Computed values

Crystal; Symmetry; Theory; Electronic density of states near the Fermi level (within about 0.2 eV) [states/eV per atom]; Spin polarisation of the electronic states near the Fermi level [%]; Largest on-site spin moment [μ_B]
SrTi2Si2; P-3m1; optB86b-vdW; 0.849; 45.01; 0.658